Computed values

A free-standing 2D crystal of ZrHf₄Se₁₀ was studied in DFT (LDA), where its E_vac − E_CBM equals 5.3 eV.
Al₁₀TaNb [#149] was studied in PET-OMat-S (machine-learned potential), where its second-order elastic constant C44 equals 92.38 GPa.
Within DFT-r2SCAN, a sheet of W2Se3Te (+2.25% uniaxial strain in its plane, at right angles to a shortest lattice vector, other dimensions held) is found to have a calculated lowest direct bandgap of 1.386 eV.
Within PET-OMAD-S (machine-learned potential), GeSi₂C₂Sn [#8] is found to have an average volume per atom of 15 A^3/atom.
Within PW91, YLi2B2C [I4/mmm] is found to have an average volume per atom of 13 A^3/atom.
Ga₄P₂AsSb [#38] (uniaxial [100] strain of +3%) was studied in DFT-PBE, where its average volume per atom equals 24 A^3/atom.
Within DFT-PBEsol, CdHg2Te3 [Imm2] is found to have an a of 4.611 Å, a b lattice parameter of 13.81 Å, a unit-cell edge length c of 6.498 Å, a calculated density of 7.195 g/cc and a mean nearest-neighbour (NN) spacing of 2.816 Å.
ZnSr₂TeO₆ [#12] ((001)-plane biaxial strain: -0.75%) was studied in DFT-PBEsol (remark: doubtful), where its reciprocal of the direction-averaged inverse hole effective mass equals 1.149 m0.